Crystal	Space group	Case	Theory	Remark	Result
HfZr3N4	Imm2	-	LDA	doubtful: it includes the strain energy of another functional's geometry	formation energy -2.38 eV/atom
ordered Cu₂Sb₀.₅As₀.₅	P4mm	germanium atom occupying an arsenic lattice site (Ge_As), sublattice concentration 1/4	PET-OMat-S (machine-learned potential)	-	substitution energy 0.07 eV
Ta2HfNbCo6Ga2	P3m1	-	r2SCAN	doubtful: it includes the strain energy of another functional's geometry	energy of mixing from TaNbCo3Ga and TaHfCo3Ga in the P-6m2 structure 2.734 meV/atom
FeMn₂Sn	Ama2	-	LDA	-	density of states within about 0.2 eV of the Fermi level 1.066 states/eV per atom; spin polarisation near the Fermi level 5.98 %; largest spin moment on one atom 2.470 μB
Fe5CoPt2Ni2	Pmm2	-	PBEsol	-	lattice constant a 2.598 Å; lattice constant b 3.559 Å; lattice constant c 12.89 Å
As₃GaIn₂(112̄0) surface	P3m1	8.4 Å thick film	PBE+D3(BJ)	-	ionization potential 4.80 eV
Ni3Ga2Sn2	C2/m	(001) surface, 9.8 Å film	PBE	-	density of states within about 0.2 eV of the Fermi level 0.350 states/eV per atom
Al₂InN₅Sc₂	Cm	neutral missing nitrogen atom (v_N) (next to 2 Al, 2 In and 2 Sc), 30-atom supercell, referenced to the pure elements	SevenNet-l3i5 (machine-learned potential)	-	formation energy 2.29 eV
hexagonal Si₂V(0001) surface	-	6.4 Å thick film	r2SCAN	-	magnetic moment 0.37 μB/atom
AlAs₃GaIn(010) surface	Imm2	8.2 Å thick film	PBE	doubtful: it includes the strain energy of another functional's geometry	surface energy 0.55 J/m2
MnFeAl2Sn2	P-4m2	-	PBEsol	-	magnetic moment 0.37 μB/atom
R8 Si	R-3	(10-10) surface, 8.9 Å film, hydrogen-capped	LDA	-	electron affinity 4.06 eV